Calculated properties

## CoFe<sub>3</sub>Pd<sub>2</sub> (No. 12)
EAM (force field) results
lowest optical phonon at the zone centre (negative if imaginary): 109.5 cm⁻¹

## Hf4Ir3Au (Pm)
SevenNet-l3i5 (machine-learned potential) results
lowest optical phonon at the zone centre (negative if imaginary): 40.26 cm⁻¹

## GeIn<sub>4</sub>P<sub>2</sub>Te (No. 121)
PET-OMAD-S+D3(BJ) (machine-learned potential) results
lowest optical phonon at the zone centre (negative if imaginary): 43.25 cm⁻¹

## Sn3CdS4 (P-43m)
PET-OMat-S (machine-learned potential) results
lowest optical phonon at the zone centre (negative if imaginary): -99.15 cm⁻¹

## Nb<sub>6</sub>NiPt (No. 200)
HSE06 hybrid DFT results
lowest optical phonon at the zone centre (negative if imaginary): 75.16 cm⁻¹

## CoCuNiW (No. 216)
MACE-MPA-0 (machine-learned potential) results
lowest optical phonon at the zone centre (negative if imaginary): 158.1 cm⁻¹

## KRhS2 (R3m)
GGA-PBEsol results
lowest optical phonon at the zone centre (negative if imaginary): 109.1 cm⁻¹

## O<sub>5</sub>SSn<sub>2</sub> (No. 114)
GGA-PBEsol results
lowest optical phonon at the zone centre (negative if imaginary): 21.86 cm⁻¹

## AlCo<sub>3</sub>MoTa<sub>3</sub> (No. 187)
EAM (force field) results
remark: doubtful: it relaxed to a cell whose proportions differ from the given one's by over 8%
lowest optical phonon at the zone centre (negative if imaginary): 43.82 cm⁻¹

## Cu<sub>2</sub>InRh (No. 25)
HSE06 hybrid DFT results
lowest optical phonon at the zone centre (negative if imaginary): 68.05 cm⁻¹

## Ag<sub>2</sub>CaLi<sub>2</sub>P<sub>2</sub> (No. 166)
PET-OMAD-S (machine-learned potential) results
lowest optical phonon at the zone centre (negative if imaginary): 64.72 cm⁻¹

## CuSbSr (No. 129)
DFT-LDA results
remark: doubtful: differences from other cells or methods may come from unequal k-meshes, smearings or other settings
lowest optical phonon at the zone centre (negative if imaginary): 43.44 cm⁻¹

## As<sub>3</sub>Ga<sub>4</sub>InP<sub>2</sub> (No. 44)
PET-OMAD-S (machine-learned potential) results
lowest optical phonon at the zone centre (negative if imaginary): 49.37 cm⁻¹

## FeNi5 (P4/mmm)
EAM (force field) results
lowest optical phonon at the zone centre (negative if imaginary): 122.8 cm⁻¹

## Al2NbW5 (Cmmm)
PET-MAD-S 1.6 (machine-learned potential) results
lowest optical phonon at the zone centre (negative if imaginary): 32.99 cm⁻¹

## V2PdAg (P4/mmm)
HSE06 hybrid DFT results
lowest optical phonon at the zone centre (negative if imaginary): 78.96 cm⁻¹